crystal	space group	system	method	remark	result
HfS$_2$	Pca2$_1$	-	vdW-DF	-	formation energy -1.68 eV atom⁻¹
WPd2Ag	P4/mmm	-	EAM (force field)	without LO-TO splitting	highest Γ-point phonon frequency 187 cm⁻¹
Mg$_3$Te$_2$S	Cc	-	PBEsol	-	atomic volume 29.3 Å^3/atom
M'-type GdTaO$_4$	-	+1.5% shear strain between [010] and [100]	HSE06	without LO-TO splitting	highest Γ-point phonon frequency 820 cm⁻¹
TiZrGe	Ima2	-	MACE-MPA-0 (machine-learned potential)	-	atomic volume 18.2 Å^3/atom
In2Ga2AlP5	Imm2	-	PBEsol	-	average electron effective mass 0.11 m_e
MgZn$_3$Cl$_8$	C2	-	r²SCAN	-	polycrystalline shear wave velocity 1.481 km/s; Debye temperature from elastic constants 163.8 K
VMoN	Imma	on the lattice of TiMoN	r²SCAN	-	electronic density of states near the Fermi level (within about 0.2 eV) 0.546 states/eV per atom; Drude plasma energy ħω_p averaged over directions 3.121 eV; ρ$_{0λ}$ averaged over transport directions 16.80 10⁻¹⁶ Ω m²